Within DFT (PBEsol), the TiN(100)-supported Sn_4 cluster (bare support) (lowest-energy structure found, unreacted with the surface) (remark: the same calculation in r2SCAN+rVV10 missed its lab check) is found to have a per-atom dissociation energy of the supported cluster into isolated adatoms of 0.34 eV, a detachment energy of one atom to an isolated adatom of 0.57 eV and a binding energy relative to separate adsorbed clusters of 2 and 2 atoms (positive if bound) of 0.19 eV.

a 2-atom Mo cluster on bare Si(100), with buckled dimers (p(2×2)) (lowest form found, unreacted with the surface) was studied in DFT (PBEsol) (remark: the same calculation in r2SCAN+rVV10 missed its lab check; may include a change of the surface itself; rests on an intact structure that is metastable against reacting with the surface), where its per-atom dissociation energy of the supported cluster into isolated adatoms equals -0.10 eV, its detachment energy of one atom to an isolated adatom equals -0.20 eV, its E_form per atom (vs. bulk metal) equals 1.60 eV and its binding energy per atom relative to free atoms (positive = bound) equals 5.52 eV.

Within r2SCAN+rVV10, an Sn cluster (n = 4) deposited on α-cristobalite SiO₂(101) with 4.9 Q³ (single) silanols per nm² (lowest-energy structure found, unreacted with the surface) (remark: this method missed its lab check) is found to have a per-atom dissociation energy of the supported cluster into isolated adatoms of 1.72 eV, a binding energy per atom relative to free atoms (positive = bound) of 2.49 eV and a binding energy relative to separate adsorbed clusters of 2 and 2 atoms (positive if bound) of 3.59 eV.

Within DFT (PBEsol), a 5-atom Au cluster on bare α-Al2O3(0001) (lowest form found, unreacted with the surface) (remark: the same calculation in r2SCAN+rVV10 missed its lab check; the flat form isn't level) is found to have a per-atom dissociation energy of the supported cluster into isolated adatoms of 1.46 eV, a detachment energy of one atom to an isolated adatom of 1.44 eV, an E_form per atom (vs. bulk metal) of 1.27 eV, a binding energy per atom relative to free atoms (positive = bound) of 2.47 eV and a binding energy relative to separate adsorbed clusters of 3 and 2 atoms (positive if bound) of 1.03 eV.

a 5-atom Au cluster on θ-TaN(0001) with a full layer of NH in the sites of the next N (lowest-energy structure found, unreacted with the surface) was studied in DFT (PBEsol) (remark: the same calculation in r2SCAN+rVV10 missed its lab check; a larger cell may hold a lower, longer shape; an idealized termination), where its per-atom dissociation energy of the supported cluster into isolated adatoms equals 0.93 eV, its detachment energy of one atom to an isolated adatom equals 1.19 eV, its E_form per atom (vs. bulk metal) equals 1.45 eV, its binding energy per atom relative to free atoms (positive = bound) equals 2.28 eV and its binding energy relative to separate adsorbed clusters of 3 and 2 atoms (positive if bound) equals 1.24 eV.

Within HSE06+D3(BJ)//r2SCAN+rVV10, cluster of 4 Ru atoms on freestanding single-layer MoS₂ with one S vacancy per 16 top-layer S sites (lowest-energy structure found, unreacted with the surface) (remark: the same calculation in r2SCAN+rVV10 missed its lab check; each separated part has a vacancy of its own; rests on an intact structure that is metastable against reacting with the surface) is found to have a per-atom dissociation energy of the supported cluster into isolated adatoms of -1.05 eV and a binding energy relative to separate adsorbed clusters of 2 and 2 atoms (positive if bound) of -0.76 eV.

W_2 on Ru(0001)-(2×2)-O (0.25 ML, hcp sites) (putative global minimum, including any reaction with the surface) was studied in DFT (PBEsol) (remark: the same calculation in r2SCAN+rVV10 missed its lab check; it reacts with the surface, and a lower structure may well be missing), where its per-atom dissociation energy of the supported cluster into isolated adatoms equals 0.87 eV, its E_form per atom (vs. bulk metal) equals -0.10 eV and its binding energy per atom relative to free atoms (positive = bound) equals 9.25 eV.